Calculated properties

| Compound | Space group | System | Theory | Result |
|---|---|---|---|---|
| HfSb3 | Cmcm | - | r²SCAN | density of states within about 0.4 eV of the Fermi level 0.362 states/eV per atom; shear modulus (Hill average) 48.15 GPa; Young's modulus (Hill average) 120.5 GPa; Poisson's ratio (Hill average) 0.251; longitudinal speed of sound in a polycrystal 3.982 km/s; transverse speed of sound in a polycrystal 2.296 km/s |
| CeN | Fm-3m | P substituting for N, 6.25% P | GGA-PBEsol | density of states within about 0.4 eV of the Fermi level 1.657 states/eV per atom |
| LaPd7 | Fm-3m | - | HSE | density of states within about 0.4 eV of the Fermi level 0.684 states/eV per atom |
| hexagonal titanium(IV) telluride | P63mc | substitutional arsenic on the tellurium site (AsTe) (site 1 of 2), 1 in 16 | r2SCAN+D3(BJ) | density of states within about 0.4 eV of the Fermi level 0.374 states/eV per atom |